Computed values

amorphous InGaZnO4 (cooled at 270 K/ps), H atom (neighbours Zn at 1.79 Å (which has 4 O), Zn at 1.97 Å (4 O), In at 2.30 Å (5 O); nearest O at 2.30 and 2.36 Å) at interstitial H (charge 0; as H on metal; nearest metals Zn at 1.8 Å, Zn at 2.0 Å, In at 2.3 Å, Ga at 2.7 Å and Ga at 3.1 Å) by r²SCAN (remark: a learned potential made the glass; this form is never the stable one in HSE06) → ¹H isotropic hyperfine coupling constant 740 MHz, ¹H HFCC (smallest-magnitude principal component) 738 MHz, intermediate-magnitude principal value of the ¹H hyperfine tensor 740 MHz, ¹H A-tensor principal value (largest by absolute value) 741 MHz
amorphous In-Ga-Zn-O (In:Ga:Zn = 1:4:1), H atom (nearest O at 0.995 and 2.49 Å; its O has Zn at 1.89 Å (which has 4 O), Ga at 2.03 Å (5 O), Ga at 2.29 Å (5 O)) at interstitial H (charge 0; as a hydroxyl; nearest metals Ga at 2.1 Å, Ga at 2.4 Å, Zn at 2.4 Å, Ga at 2.6 Å and Ga at 3.3 Å) by r²SCAN (remark: not checked against measurements; a learned potential made the glass; it may ionize in a larger cell; this form is never the stable one in HSE06) → ¹H isotropic hyperfine coupling constant -8.3 MHz, ¹H HFCC (smallest-magnitude principal component) -33.1 MHz, intermediate-magnitude principal value of the ¹H hyperfine tensor -33.3 MHz, ¹H A-tensor principal value (largest by absolute value) 41.4 MHz
amorphous In-Ga-Zn-O (In:Ga:Zn = 1:1:2), H atom (neighbours Ga at 1.61 Å (which has 3 O), Ga at 1.79 Å (4 O); nearest O at 2.48 and 2.49 Å) at an O vacancy holding one H (charge 0; as H on metal; the missing O was bonded to 2 Ga and 1 Zn; nearest metals In at 1.9 Å, Zn at 2.2 Å, Ga at 2.7 Å, In at 3.0 Å and Ga at 3.1 Å) by LAK on r2SCAN geometries (remark: not checked against measurements; a learned potential made the glass; it may ionize in a larger cell; this form is never the stable one in HSE06) → ¹H isotropic hyperfine coupling constant 4.2 MHz, ¹H HFCC (smallest-magnitude principal component) 3.1 MHz, intermediate-magnitude principal value of the ¹H hyperfine tensor 3.3 MHz, ¹H A-tensor principal value (largest by absolute value) 6.1 MHz
amorphous Ga-Zn oxide (Ga:Zn = 5:1), H that isn't a hydroxyl's at an O vacancy holding two H (charge +1; with a neutral H atom or a hole on O) by LAK on r2SCAN geometries (remark: not checked against measurements; a learned potential made the glass; such forms are almost never the stable ones) → A_iso(¹H) (avg. of 4 sites) 539 MHz, lowest ¹H Fermi contact hyperfine coupling among 4 sites 4 MHz, isotropic ¹H HFCC (max. of 4 sites) 1280 MHz, site-to-site variation in the isotropic ¹H hyperfine coupling (1σ, 4 sites) 612 MHz
Ga2O3 in the amorphous phase, H atom (nearest O at 1.005 and 2.96 Å; its O has Ga at 1.89 Å (which has 4 O), Ga at 2.05 Å (5 O)) at interstitial H (charge 0; as a hydroxyl; nearest metals Ga at 2.1 Å, Ga at 2.4 Å, Ga at 2.6 Å, Ga at 2.9 Å and Ga at 3.4 Å) by LAK on r2SCAN geometries (remark: not checked against measurements; a learned potential made the glass; this form is never the stable one in HSE06) → ¹H isotropic hyperfine coupling constant -12.8 MHz, ¹H HFCC (smallest-magnitude principal component) -44.1 MHz, intermediate-magnitude principal value of the ¹H hyperfine tensor -44.8 MHz, ¹H A-tensor principal value (largest by absolute value) 50.6 MHz
a-GaZnO (Ga:Zn = 1:2), H atom (neighbours Zn at 1.61 Å (which has 3 O), Zn at 1.75 Å (4 O); nearest O at 2.53 and 2.53 Å) at an O vacancy holding one H (charge 0; as H on metal; the missing O was bonded to 1 Ga and 2 Zn; nearest metals Zn at 1.4 Å, Zn at 2.0 Å, Ga at 2.6 Å, Ga at 3.2 Å and Zn at 3.5 Å) by HSE06 on r2SCAN geometries (remark: not checked against measurements; a learned potential made the glass; this form is never the stable one in HSE06) → ¹H isotropic hyperfine coupling constant 8.2 MHz, ¹H HFCC (smallest-magnitude principal component) 6.9 MHz, intermediate-magnitude principal value of the ¹H hyperfine tensor 7.4 MHz, ¹H A-tensor principal value (largest by absolute value) 10.3 MHz
amorphous In-Ga-Zn-O (In:Ga:Zn = 1:1:4), H atom (neighbours Zn at 1.73 Å (which has 4 O), Zn at 2.02 Å (5 O); nearest O at 2.45 and 2.50 Å) with the most spin in its sphere at interstitial H (charge 0; as H on metal; nearest metals Zn at 1.7 Å, Zn at 2.0 Å, Zn at 3.0 Å, Zn at 3.2 Å and In at 3.3 Å) by r²SCAN (remark: a learned potential made the glass; the structure isn't a minimum in HSE06; this form is never the stable one in HSE06) → ¹H isotropic hyperfine coupling constant 842 MHz, ¹H HFCC (smallest-magnitude principal component) 840 MHz, intermediate-magnitude principal value of the ¹H hyperfine tensor 841 MHz, ¹H A-tensor principal value (largest by absolute value) 844 MHz
amorphous In-Ga-Zn oxide (In:Ga:Zn = 1:3:6), H atom (neighbours Ga at 1.59 Å (which has 3 O), Zn at 1.72 Å (4 O); nearest O at 2.29 and 2.48 Å) at an O vacancy holding one H (charge 0; as H on metal; the missing O was bonded to 1 Ga and 3 Zn; nearest metals Zn at 1.6 Å, Zn at 1.7 Å, Zn at 1.8 Å, Zn at 3.5 Å and Zn at 3.5 Å) by LAK on r2SCAN geometries (remark: not checked against measurements; a learned potential made the glass; this form is never the stable one in HSE06) → ¹H isotropic hyperfine coupling constant 13.9 MHz, ¹H HFCC (smallest-magnitude principal component) 12.4 MHz, intermediate-magnitude principal value of the ¹H hyperfine tensor 12.7 MHz, ¹H A-tensor principal value (largest by absolute value) 16.5 MHz